Simulation summary

Calculations on orthorhombic Ca₂MnO₄ (Pbam, No. 55) with r2SCAN+U yield a mean Bader basin volume V_Bader of Ca of 11.3 Å^3, a mean Bader basin volume V_Bader of Mn of 7.2 Å^3 and a mean Bader basin volume V_Bader of O of 13.1 Å^3.
Calculations on monoclinic Co₅FrSe₈ (C2/m, No. 12) with DFT-r2SCAN yield a mean Bader basin volume V_Bader of Fr of 34.6 Å^3, a mean Bader basin volume V_Bader of Co of 10.4 Å^3 and a mean Bader basin volume V_Bader of Se of 23.4 Å^3.
With r2SCAN+rVV10, we obtain for C13H22N2O2 (P-1) a mean Bader basin volume V_Bader of C of 7.6 Å^3, a mean Bader basin volume V_Bader of H of 6.3 Å^3, a mean Bader basin volume V_Bader of O of 17.3 Å^3 and a mean Bader basin volume V_Bader of N of 13.6 Å^3.
Calculations on tetragonal Cs₅FI₄ (I4, No. 79) with r2SCAN+rVV10 yield a mean Bader basin volume V_Bader of Cs of 40.8 Å^3, a mean Bader basin volume V_Bader of I of 62.3 Å^3 and a mean Bader basin volume V_Bader of F of 21.0 Å^3.